Task: estimate the r2SCAN+D3(BJ) result for rhombohedral Mo1 S1 Te1 in R3m.
Answer: lowest zone-centre optic mode frequency (negative when imaginary) 165.1 1/cm

Q: What does DFT-r2SCAN give for trigonal Ge3 Sn1 in P3m1 ([1-100], [0001] shear strain component = +3%)?
A: The mean density of states in a window of roughly ±0.2 eV centred on E_F is 0.051 states/eV per atom.

Q: What does DFT-PBE give for orthorhombic Co1 Ir1 Ru1 Ta1 in Pmmm?
A: The unit cell dimension a is 3.798 Å, the b is 3.821 Å, the c-axis lattice parameter is 3.871 Å, the ρ is 15.76 g/cm^3, the average nearest-neighbour interatomic distance is 2.694 Å and the smallest first-neighbour distance of cobalt is 2.694 Å.

Q: What does optB88-vdW give for Pd5AuSn2 in Amm2 (at 8 GPa)?
A: The mean density of states in a window of roughly ±0.2 eV centred on E_F is 0.389 states/eV per atom.